Simulation summary

DFT-PBE gives Cd4HgTe2Se3 [No. 8] (remark: doubtful: it includes the strain energy of another functional's geometry) an E_form of -0.47 eV atom⁻¹.